tetragonal MoTiZrN<sub>3</sub> (I4mm)
functional: WC
density of states within about 0.2 eV of the Fermi level: 0.494 states/eV per atom

trigonal W<sub>2</sub>TaCN<sub>2</sub> (P3m1)
functional: DFT (LDA)
density of states within about 0.2 eV of the Fermi level: 0.333 states/eV per atom

TiPt2Al4 (R-3m)
functional: DFT-PBEsol
density of states within about 0.2 eV of the Fermi level: 0.579 states/eV per atom
spin polarisation near the Fermi level: 54.24 %
largest spin moment on one atom: 0.482 μB

tetragonal Al<sub>5</sub>Ti<sub>4</sub>Cu (P4/mmm)
functional: DFT (r2SCAN)
density of states within about 0.2 eV of the Fermi level: 0.653 states/eV per atom
shear modulus (Hill average): 77.61 GPa
Young's modulus (Hill average): 192.4 GPa
elastic constant C11: 217.0 GPa
elastic constant C12: 61.77 GPa
elastic constant C13: 94.87 GPa

2H-tantalum disulfide, (0001) plane strained biaxially by -0.5%
functional: HSE06+D3(BJ)
density of states within about 0.2 eV of the Fermi level: 0.594 states/eV per atom
energy relative to the unstrained cell: 0.810 meV/atom
mean in-plane stress, positive in tension: -1.517 GPa

tetragonal Pd<sub>5</sub>Os<sub>4</sub> (I4/mmm)
functional: DFT-PBEsol
density of states within about 0.2 eV of the Fermi level: 1.085 states/eV per atom
shear modulus (Hill average): 130.2 GPa
Young's modulus (Hill average): 337.7 GPa
elastic constant C11: 427.5 GPa
elastic constant C12: 177.2 GPa
elastic constant C13: 212.6 GPa

hexagonal NiCoSi (P6<sub>3</sub>/mmc), lattice fixed to that of CoPdSi
functional: DFT-PBEsol
density of states within about 0.2 eV of the Fermi level: 0.853 states/eV per atom
largest spin moment on one atom: 0.000 μB

trigonal ordered Ta<sub>0.5</sub>Nb<sub>0.5</sub>C (P-3m1), at 16 gigapascals
functional: DFT-PBEsol
remark: doubtful
density of states within about 0.2 eV of the Fermi level: 0.455 states/eV per atom

trigonal Sc<sub>6</sub>C (P-31m)
functional: HISS
density of states within about 0.2 eV of the Fermi level: 0.981 states/eV per atom
shear modulus (Hill average): 21.49 GPa
Young's modulus (Hill average): 57.48 GPa
elastic constant C11: 118.7 GPa
elastic constant C12: 48.90 GPa
elastic constant C13: 10.76 GPa

monoclinic Pt<sub>4</sub>Ca<sub>5</sub> (C2/m)
functional: DFT-PBEsol
remark: doubtful
density of states within about 0.2 eV of the Fermi level: 0.286 states/eV per atom

Ca₂WInO₆ (#225), at 6 GPa
functional: DFT (LDA)
remark: doubtful: the average over energy may be far from the value at the Fermi level itself, and can even change the other way
density of states within about 0.2 eV of the Fermi level: 0.698 states/eV per atom

tetragonal Al<sub>3</sub>Cr (I4/mmm)
functional: DFT-PBEsol
remark: not the ground state
density of states within about 0.2 eV of the Fermi level: 0.481 states/eV per atom
spin polarisation near the Fermi level: 17.66 %
largest spin moment on one atom: 2.088 μB
magnetocrystalline anisotropy (positive for an easy axis): 0.008 meV/atom
magnetocrystalline anisotropy per volume (positive for an easy axis): 0.089 MJ/m³
orbital moment of the most magnetic element: -0.006 μB

tetragonal ordered CuGa<sub>0.2</sub>Al<sub>0.8</sub> (P4/mmm)
functional: DFT-PBEsol
remark: doubtful
density of states within about 0.2 eV of the Fermi level: 0.228 states/eV per atom

trigonal Ga<sub>2</sub>Rh<sub>2</sub>YMg (P-3m1)
functional: r2SCAN+SOC
density of states within about 0.2 eV of the Fermi level: 0.310 states/eV per atom

orthorhombic Al<sub>3</sub>TaTi<sub>2</sub> (Cmmm)
functional: optB88-vdW
density of states within about 0.2 eV of the Fermi level: 0.670 states/eV per atom

NiAlSn (I4mm)
functional: LDA+SOC
density of states within about 0.2 eV of the Fermi level: 0.524 states/eV per atom

orthorhombic AlCuIr (Imma)
functional: DFT (LDA)
density of states within about 0.2 eV of the Fermi level: 0.424 states/eV per atom

orthorhombic ordered Hf<sub>1.5</sub>Ti<sub>0.5</sub>Cu (Amm2)
functional: DFT (r2SCAN)
density of states within about 0.2 eV of the Fermi level: 0.494 states/eV per atom

cubic HgNa (Pm-3m)
functional: DFT (LDA)
density of states within about 0.2 eV of the Fermi level: 0.412 states/eV per atom
mean Fermi velocity: 10.68 10⁵ m/s

Co4Ag3 (R-3m)
functional: BEEF-vdW
density of states within about 0.2 eV of the Fermi level: 0.637 states/eV per atom
spin polarisation near the Fermi level: -55.06 %
largest spin moment on one atom: 1.747 μB

tetragonal barium iron niobate (Ba<sub>2</sub>FeNbO<sub>6</sub>) (P4/mmm), initial space group Cm
functional: DFT-PBEsol
density of states within about 0.2 eV of the Fermi level: 0.262 states/eV per atom
spin polarisation near the Fermi level: -41.13 %
largest spin moment on one atom: 3.254 μB
energy relative to the P4/mmm structure: 0.00 meV/atom

FePd6Mn (P4/mmm)
functional: DFT (LDA)
density of states within about 0.2 eV of the Fermi level: 0.764 states/eV per atom
spin polarisation near the Fermi level: -6.15 %
largest spin moment on one atom: 3.742 μB

Zr2CoNiSb2 (P-4m2), on the lattice of Zr2CoNiBi2
functional: DFT-PBEsol
density of states within about 0.2 eV of the Fermi level: 0.478 states/eV per atom
shear modulus (Hill average): 63.47 GPa
Young's modulus (Hill average): 159.2 GPa
elastic constant C11: 188.5 GPa
elastic constant C12: 78.93 GPa
elastic constant C13: 56.73 GPa

cubic AuGeSb (F-43m), uniaxial [110] strain of +3%
functional: WC
density of states within about 0.2 eV of the Fermi level: 0.289 states/eV per atom
mean Fermi velocity: 7.834 10⁵ m/s

LaAs (Pm-3m)
functional: DFT-PBEsol
density of states within about 0.2 eV of the Fermi level: 0.555 states/eV per atom
mean Fermi velocity: 3.550 10⁵ m/s

monoclinic AlInAsSb (P2<sub>1</sub>/m), lattice fixed to that of InAlPSb
functional: AM05
density of states within about 0.2 eV of the Fermi level: 0.352 states/eV per atom

tetragonal PdNiCo<sub>2</sub> (P4/nmm), lattice fixed to that of Co<sub>2</sub>PtPd
functional: DFT (r2SCAN)
density of states within about 0.2 eV of the Fermi level: 0.854 states/eV per atom
spin polarisation near the Fermi level: -65.27 %
largest spin moment on one atom: 2.195 μB
orbital moment of the most magnetic element: 0.108 μB

tetragonal Mg<sub>2</sub>Ca<sub>6</sub>CN (P4/mmm), at 1 gigapascals
functional: BLYP
density of states within about 0.2 eV of the Fermi level: 0.919 states/eV per atom

Ti3Si (Fm-3m)
functional: hybrid DFT (HSE06)
density of states within about 0.2 eV of the Fermi level: 0.313 states/eV per atom
spin polarisation near the Fermi level: -36.17 %
largest spin moment on one atom: 1.504 μB

tetragonal Ga<sub>4</sub>Zr<sub>4</sub>TiHf (P4/m)
functional: DFT-PBEsol
density of states within about 0.2 eV of the Fermi level: 1.093 states/eV per atom
spin polarisation near the Fermi level: 0.44 %
largest spin moment on one atom: 0.594 μB

cubic AgLaO<sub>3</sub> (Pm-3m), lattice fixed to that of LaCuO<sub>3</sub>
functional: DFT-PBEsol
density of states within about 0.2 eV of the Fermi level: 0.143 states/eV per atom

tetragonal Al<sub>4</sub>Nb<sub>2</sub>Gd (I4/mmm)
functional: DFT-PBEsol
density of states within about 0.2 eV of the Fermi level: 0.665 states/eV per atom
spin polarisation near the Fermi level: -13.77 %
largest spin moment on one atom: 7.025 μB